DFT results

tetragonal Cu2B6S3 (I4_122) was studied in r2SCANh, where its calculated least direct gap equals 2.48 eV and its density equals 3.48 g/cm³.